First-principles data

* ordered Hf0.5Zr0.5O2 (P2_1/c): r2SCAN elongation of the crystal's equilibrium form 1.2, flatness of the equilibrium crystal shape 1, proportion of the equilibrium particle surface occupied by the dominant facet type 33 %, mean surface energy of the equilibrium morphology 1.44 J/m^2, formation energy E_f of 5 nm NPs -3.573 eV per atom, sphericity Ψ of the equilibrium particle shape 0.93
* CaV2O6·4H2O (P-1): r2SCAN elongation of the crystal's equilibrium form 1.2, flatness of the equilibrium crystal shape 1.01, proportion of the equilibrium particle surface occupied by the dominant facet type 20 %, mean surface energy of the equilibrium morphology 0.34 J/m^2, formation energy E_f of 5 nm NPs -1.772 eV per atom, sphericity Ψ of the equilibrium particle shape 0.90
* zinc-blende gallium(III) arsenide (F-43m): r2SCAN+rVV10 elongation of the crystal's equilibrium form 1, flatness of the equilibrium crystal shape 1, proportion of the equilibrium particle surface occupied by the dominant facet type 94 %, mean surface energy of the equilibrium morphology 0.87 J/m^2, formation energy E_f of 5 nm NPs -0.281 eV per atom, sphericity Ψ of the equilibrium particle shape 0.92 [experiment: surface energy = 0.86 J/m² (zinc-blende, (110) face)]
* BaIrO3 (barium iridium trioxide) (P6_3cm): r2SCAN elongation of the crystal's equilibrium form 2.36, flatness of the equilibrium crystal shape 1, proportion of the equilibrium particle surface occupied by the dominant facet type 70 %, mean surface energy of the equilibrium morphology 0.71 J/m^2, formation energy E_f of 5 nm NPs -1.733 eV per atom, sphericity Ψ of the equilibrium particle shape 0.85
* NaSn2Sb2 (R3m): r2SCAN+rVV10 elongation of the crystal's equilibrium form 1, flatness of the equilibrium crystal shape 1.33, proportion of the equilibrium particle surface occupied by the dominant facet type 21 %, mean surface energy of the equilibrium morphology 0.52 J/m^2, formation energy E_f of 5 nm NPs -0.035 eV per atom, sphericity Ψ of the equilibrium particle shape 0.95
* Sc4SeS2 (R-3m): r2SCAN elongation of the crystal's equilibrium form 1.13, flatness of the equilibrium crystal shape 1, proportion of the equilibrium particle surface occupied by the dominant facet type 97 %, mean surface energy of the equilibrium morphology 0.72 J/m^2, formation energy E_f of 5 nm NPs -1.594 eV per atom, sphericity Ψ of the equilibrium particle shape 0.81
* Ti2FeSi2 (C2/m): r2SCAN elongation of the crystal's equilibrium form 1.05, flatness of the equilibrium crystal shape 1.14, proportion of the equilibrium particle surface occupied by the dominant facet type 23 %, mean surface energy of the equilibrium morphology 2.02 J/m^2, formation energy E_f of 5 nm NPs -0.421 eV per atom
* ScTi3Sn7SbO16 (P2/m): r2SCAN elongation of the crystal's equilibrium form 1.59, flatness of the equilibrium crystal shape 1.51, proportion of the equilibrium particle surface occupied by the dominant facet type 45 %, mean surface energy of the equilibrium morphology 0.43 J/m^2, formation energy E_f of 5 nm NPs -2.155 eV per atom, sphericity Ψ of the equilibrium particle shape 0.81
* AlReO4 (P21/c): r2SCAN elongation of the crystal's equilibrium form 1.18, flatness of the equilibrium crystal shape 1.02, proportion of the equilibrium particle surface occupied by the dominant facet type 27 %, mean surface energy of the equilibrium morphology 1.71 J/m^2, formation energy E_f of 5 nm NPs -2.240 eV per atom, sphericity Ψ of the equilibrium particle shape 0.95
* Ba4Te3 (Pm-3m): r2SCAN+rVV10 elongation of the crystal's equilibrium form 1, flatness of the equilibrium crystal shape 1, mean surface energy of the equilibrium morphology 0.36 J/m^2, formation energy E_f of 5 nm NPs -1.586 eV per atom
* Rb2SnBr4 (Cmmm): r2SCAN+rVV10 elongation of the crystal's equilibrium form 1.25, flatness of the equilibrium crystal shape 1.1, proportion of the equilibrium particle surface occupied by the dominant facet type 66 %, mean surface energy of the equilibrium morphology 0.14 J/m^2, formation energy E_f of 5 nm NPs -1.414 eV per atom
* WSiO5 (C2/c): r2SCAN (remark: with most of the surface rearranged) elongation of the crystal's equilibrium form 1.88, flatness of the equilibrium crystal shape 1.33, proportion of the equilibrium particle surface occupied by the dominant facet type 66 %, mean surface energy of the equilibrium morphology 0.67 J/m^2, formation energy E_f of 5 nm NPs -2.476 eV per atom, sphericity Ψ of the equilibrium particle shape 0.80